Calculated properties

Task: estimate the r²SCAN result for an ordered Zr₀.₅Ti₁.₅Cu(001) slab (P4mm) (Cu termination above Zr).
Answer: work function 3.95 eV

Task: estimate the r²SCAN result for an alpha-rhombohedral B(101̄1) slab (B termination above B and 2 B).
Answer: outer atoms move out from slab middle (B) -0.16 Å

Q: What does r²SCAN give for a L21 Co₂NbSn(111) slab (half a plane of Sn termination above Co)?
A: The moment within spheres of topmost atoms (Co) is 1.30 μB.

Task: estimate the r²SCAN result for a randomly substituted solid solution of ZnS₀.₀₆₇O₀.₉₃₃ (P6₃mc).
Answer: volume 12.2 Å³/atom

Q: What does r²SCAN give for Ag₂ZnSnS₄ (I4̄2m)?
A: The nearest neighbours (Zn–S) is 2.35 Å, the nearest neighbours (Sn–S) is 2.43 Å and the nearest neighbours (Ag–S) is 2.55 Å.

Q: What does HSE give for interstitial ruthenium (Ruᵢ) diffusion in α-quartz GeO₂ (2+ charge state, unpaired electrons: 2) (remark: If the spin changes on the way, to 4 unpaired electrons, the barrier in r2SCAN could be as low as 0.44 eV; If the spin changes on the way, to 4 unpaired electrons, the barrier in HSE06 could be as low as 0.42 eV)?
A: The migration barrier (along [0 0 1]) is 0.64 eV.

Q: What does r²SCAN+U give for the (110) facet of cavoite (CaV₃O₇) (O termination above V, from the bulk band edges)?
A: The electron affinity is 3.51 eV.

Q: What does HSE give for an In₂GeSe₄(110) slab (C2/m) (half a plane of Ge termination above Se, from the bulk band edges)?
A: The electron affinity is 4.57 eV.